First-principles data

WZrSSe3 [P3m1] | GFN1-xTB (tight binding) (remark: doubtful: it relaxed to a cell whose proportions differ from the given one's by over 8%) | elastic constant C33 73.02 GPa | elastic constant C44 6.98 GPa
ordered In0.5Al0.5Sb [P-4m2] | PBEsol | elastic constant C33 69.10 GPa | elastic constant C44 31.53 GPa | Poisson's ratio (Hill average) 0.283 | Vickers hardness (empirical estimate) 3.707 GPa | longitudinal speed of sound in a polycrystal 4.016 km/s | transverse speed of sound in a polycrystal 2.210 km/s
4H-carborundum, initial structure: P63mc | PBE | elastic constant C33 531.1 GPa | elastic constant C44 156.3 GPa [experimental value: C33 565 GPa (hexagonal (4H, 6H), single crystal, one value given for both 4H and 6H), C44 169 GPa (hexagonal (4H, 6H), single crystal, one value given for both 4H and 6H)]
ordered Sn0.2Si0.8C [I-4m2] | PBEsol | elastic constant C33 339.7 GPa | elastic constant C44 192.0 GPa
CsGaF4 [I-4m2] | PBEsol | elastic constant C33 21.45 GPa | elastic constant C44 7.92 GPa
ordered In0.25Sc0.5Al0.25N [P-4m2] | r2SCAN | elastic constant C33 178.0 GPa | elastic constant C44 71.85 GPa | Poisson's ratio (Hill average) 0.348 | longitudinal speed of sound in a polycrystal 7.227 km/s | transverse speed of sound in a polycrystal 3.488 km/s | elastic Debye temperature 488.1 K
TiMo2S3Se3 [P3m1] | GFN1-xTB (tight binding) (remark: doubtful: it relaxed to a cell whose proportions differ from the given one's by over 8%) | elastic constant C33 73.04 GPa | elastic constant C44 2.58 GPa | Poisson's ratio (Hill average) 0.352
In2MoO6 [P-31m] | PBEsol | elastic constant C33 266.3 GPa | elastic constant C44 113.6 GPa | Poisson's ratio (Hill average) 0.295 | longitudinal speed of sound in a polycrystal 6.976 km/s | transverse speed of sound in a polycrystal 3.761 km/s | elastic Debye temperature 548.6 K
ordered Ge0.75Si0.25 [P-4m2] | PBE | elastic constant C33 117.8 GPa | elastic constant C44 61.26 GPa | Poisson's ratio (Hill average) 0.201 | Vickers hardness (empirical estimate) 7.636 GPa | longitudinal speed of sound in a polycrystal 5.512 km/s | transverse speed of sound in a polycrystal 3.373 km/s
wurtzite AlN [P63mc] | PBEsol | elastic constant C33 353.3 GPa | elastic constant C44 111.1 GPa | Poisson's ratio (Hill average) 0.252 | Vickers hardness (empirical estimate) 17.98 GPa | longitudinal speed of sound in a polycrystal 10.51 km/s | transverse speed of sound in a polycrystal 6.050 km/s [experimental value: C33 395 GPa (wurtzite), C44 120 GPa (wurtzite, 300 K), Poisson's ratio 0.24 (ceramic), Vickers hardness 12 GPa (ceramic, hot-pressed), longitudinal speed of sound 10.45 km/s (ceramic, sintered, 1-2% porosity, typical value), transverse speed of sound 6333 m/s (wurtzite)]
InSc2N3 [P-3m1], using the YSc2N3 cell parameters | PBE | elastic constant C33 326.8 GPa | elastic constant C44 67.99 GPa | Poisson's ratio (Hill average) 0.243 | longitudinal speed of sound in a polycrystal 7.115 km/s | transverse speed of sound in a polycrystal 4.143 km/s | elastic Debye temperature 588.9 K